First-principles data

We ran DFT (LDA) on tetragonal CuNiFeCr (P4mm, No. 99) and found that its electronic DOS in a window of about ±0.2 eV centered on the Fermi energy is 1.036 states/eV per atom, its Fermi-surface average of v$_F$ is 2.523 10⁵ m/s, its spin polarization ratio near the Fermi energy is -24.49 % and its largest on-site spin moment is 2.137 Bohr magnetons.